Fe4As4SbP3 in Cm by GGA-PBEsol => energy of mixing from FeAsP and FeAsSb in the P2/m structure -6.006 meV/atom